First-principles data

1. a-SiO₂ slab with 4.1 surface OH per nm², reaction Hthd → thd* + H* (by O-H scission, opening one of the surface's Si-O bonds; Hthd = 2,2,6,6-tetramethyl-3,5-heptanedione (enol)), at a gas pressure of 10 Pa, in a 1.45 nm² simulation cell: transition-state theory on HSE06-D3(BJ)//r2SCAN+rVV10 (remark: r2SCAN+rVV10 missed its lab check on sticking probabilities; one patch of a glass that a learned potential made; the product can fall back, so it assumes a further step that takes 1 s; the slab has a lower form; with estimated vibrations) log10 of the net rate per site in s⁻¹, ignoring competing reactions (150 °C) -8.9, log10 of the net rate per site in s⁻¹, ignoring competing reactions (250 °C) -9.8, log10 of the net rate per site in s⁻¹, ignoring competing reactions (350 °C) -10.7, log10 of the net rate per site in s⁻¹, ignoring competing reactions (450 °C) -11.4